r2SCAN-D4//ωB97X-D3(BJ) gives the gas-phase dissociative ionization e⁻ + SeMeCl → SeCl + CH3⁺ + 2 e⁻ (remark: not checked against measurements) a minimum energy thermochemically required for the reaction at 0 K of 12.56 eV.
ωB97M-V/C-PCM//B3LYP-D4 predicts that the aqueous cleavage of the Si-O bond of Si((CH2)3NH2)(OH)2-OSiH3 (a cluster model of a low-k film or a silane's monolayer) by HF2⁻ (3 further explicit waters, etchant at 1 mol/L, associative path) (remark: this method missed its lab check; the change with temperature is unreliable) has a log10 of the Eyring rate constant per bond (s⁻¹) at 80 °C and 1 M etchant of 4.1.